Simulation summary

At the r2SCAN+rVV10 with HSE06 band edges level, the CuNbO3(110)/CdTe(100) interface shows a valence band offset (CuNbO3 relative to CdTe) of -1.38 eV and a conduction band offset (CuNbO3 relative to CdTe) of -0.433 eV.

At the r2SCAN+rVV10 level, Ba2ZnAs2(010) deposited on FeF2(110) shows an interfacial work of separation of 0.764 J/m², a shortest interatomic distance across the interface of 2.60 Å and an interfacial dipole of -2.34 eV.

According to r2SCAN+rVV10, the Zn(0001)/V-ended V2AlC(0001) interface has an interfacial work of separation of 3.30 J/m², a work of adhesion (capped at twice the metal surface energy) of 1.15 J/m², a contact angle of 0 degrees and an interfacial spacing d of 2.14 Å.

At the r2SCAN level, Ti6AlSn (P-6m2, hexagonal) shows a density of 5.21 g/cc, a signed distance to the hull of all other phases (positive above) of 21 meV atom⁻¹, a cohesive energy of the solid of 4.67 eV/atom and a DOS at the Fermi level of 0.67 per eV per atom.

At the r2SCAN+rVV10 level, P3121 IrGe4(0001) on Pm-3m YMg(111) shows an interfacial work of separation of 3.36 J/m², a shortest interatomic distance across the interface of 2.62 Å and a Φ(IrGe4) − Φ(YMg) of 1.81 eV.

At the r2SCAN+rVV10 with HSE06 band edges level, an antimonene/MoSi2N4 van der Waals heterostructure shows a conduction band offset (antimonene relative to MoSi2N4) of 0.223 eV.

According to r2SCAN+rVV10 with HSE06 band edges, Fm-3m Au(100) on P-4m2 HgCdTe2(001) [zincblende (100)] (remark: this method failed a lab check: a barrier's change between two metals on one substrate) has a Schottky barrier Φn of -0.274 eV and a Schottky barrier Φp of 0.707 eV.

According to r2SCAN+rVV10, Ba4Sb2O(101) deposited on CuGaS2(103) has an interfacial work of separation of 1.49 J/m², a shortest interatomic distance across the interface of 1.90 Å and an interfacial dipole of -3.52 eV.